formula & symmetry & functional & remark & mixing enthalpy with respect to Fm3̄m Ba₂CaRuO₆ and Fm3̄m Sr₂CaRuO₆ [meV per atom] \\
\hline
BaCaO₆RuSr & F4̄3m & OFR2 & not the ground state; doubtful: the cell and its end members may not have kept one structure & 2.172 \\